Simulation summary

Q: What does r²SCAN+U give for CoF6Pd [R-3]?
A: The crystallographic density Dx is 4.80 g/cm^3 and the E_hull (compound itself excluded from the hull) is -23 meV per atom.

Task: estimate the DFT-r2SCAN result for KMnN2 [Pnma].
Answer: crystallographic density Dx 3.40 g/cm^3, cohesive energy Ec 3.76 eV per atom and electronic DOS g(EF) 0.32 per eV per atom

Q: What does r²SCAN+rVV10 give for Pb3S2Br2 [R-3m]?
A: The crystallographic density Dx is 6.73 g/cm^3.

Task: estimate the DFT-r2SCAN result for Cs3RbSn4 [R3m].
Answer: crystallographic density Dx 3.92 g/cm^3, E_hull (compound itself excluded from the hull) 172 meV per atom and cohesive energy Ec 2.22 eV per atom